First-principles data

Within r²SCAN0, Mo2SSeTe2 [P3m1] is found to have a computed band gap of 1.42 eV.
Ni$_{3}$Cu$_{3}$Ga$_{2}$ [Pmmm, #47] was studied in AM05, where its computed band gap equals 0.00 eV.
Cu$_{3}$PSSe$_{3}$ [Cm, #8] was studied in PBEsol+D3(BJ) (remark: doubtful: the gap is so narrow that the bands may be crossed or inverted), where its computed band gap equals 0.09 eV.
Within WC, MnNi6Zn [P-6m2] is found to have a computed band gap of 0.00 eV.
cotunnite (lead dichloride) [Pnma, #62] (+2.25% [010]/[100] shear strain) was studied in HSE06, where its computed band gap equals 4.85 eV. Experiment gives unstrained PbCl2 (orthorhombic, Pnma) a band gap of 4.88 eV (298 K).
Within r²SCAN+rVV10, C$_{4}$H$_{5}$NO$_{3}$ [P2$_{1}$2$_{1}$2$_{1}$, #19] (pressure: 1 GPa) is found to have a computed band gap of 4.56 eV.
La$_{3}$Y$_{2}$ScO$_{9}$ [P3m1, #156] was studied in HSE06, where its computed band gap equals 4.78 eV.
Within r²SCAN, ZrHfSiGe [Pmmm, #47] (fixed ZrTiSiGe cell) is found to have a computed band gap of 0.00 eV.